rhombohedral Bi$_{2}$In$_{2}$STe$_{5}$ in R3m, rhombohedral; rVV10; volume: 32.8 Å³ per atom
hexagonal SrAuAs in P6$_{3}$/mmc, hexagonal; PET-OMAD-S (machine-learned potential); energy of formation: -0.92 eV per atom